Simulation summary

Within r2SCAN with HSE06 band edges, Br_S in FePS (P21/c, no. 14) is found to have a zero-phonon line (ZPL) for hole capture at q = 0 of 0.78 eV, a Franck-Condon shift d_FC for capture of a hole by a center of charge 0 of 0.17 eV, a mean energy of the phonons coupled to hole capture by a centre of charge 0 of 40 meV, a lower bound to the Huang-Rhys S factor for hole capture at a centre in charge state 0 of 4.3, a ΔE_b (classical, nonradiative hole capture, q = 0) of 0.53 eV and a luminescence peak if a centre of charge 0 captures a hole radiatively of 0.60 eV.
The (001) surface of YSi (P21/m, no. 11) (Y-terminated, with Si beneath) was studied in DFT-r2SCAN, where its vacuum work function equals 2.43 eV.
V_Se in defect chalcopyrite ZnGa2Se4 (in the growth that favours it most) was studied in r2SCAN with HSE06 band edges, where its formation energy in the +2 charge state with the Fermi level at the valence band maximum equals 0.11 eV, its formation energy in the +1 charge state with the Fermi level at the valence band maximum equals 1.33 eV, its formation energy in the 0 charge state with the Fermi level at the valence band maximum equals 1.81 eV, its formation energy in the -1 charge state with the Fermi level at the valence band maximum equals 4.08 eV and its formation energy in the -2 charge state with the Fermi level at the valence band maximum equals 5.92 eV.
The Si_La-Zr_La associate in A-type La2O3 was studied in DFT-r2SCAN (remark: the host may rearrange around Si_La–Zr_La(+3)), where its (3+/2+) CTL above the VBM equals -0.19 eV.
Within r2SCAN with HSE06 band edges, Ag_i in tetragonal ZrO2 (remark: further charges may be stable) is found to have an E_ZPL (electron capture, initial charge +2) of 4.19 eV, a reorganisation energy λ for electron capture by a centre of charge +2 of 1.09 eV, an average phonon energy ⟨ħω⟩ for electron trapping at a defect of charge +2 of 56 meV, a lower-bound Huang-Rhys factor for capture of an electron by the defect with charge +2 of 19.6, a classical nonradiative multiphonon (NMP) barrier for electron capture in charge state +2 of 2.20 eV and a vertical emission energy for radiative electron capture by the +2 state of 3.10 eV.
V_Zr in Zr3GeO8 (I-42m, no. 121) (site 4d at 0 0.5 0.25, in the growth that favours it most) was studied in r2SCAN with HSE06 band edges, where its formation energy in the -4 charge state with the Fermi level at the valence band maximum equals 14.30 eV.
The (100) surface of BaPtGe3 (I4mm) (ending in BaPtGe3 over BaPtGe3) was studied in DFT-r2SCAN, where its surface energy equals 0.77 J/m^2.
Within DFT-HSE06, the (101) surface of BiPS4 (Ibca) (ending in BiS4 over S, from the bulk band edges) is found to have an IP of 6.52 eV.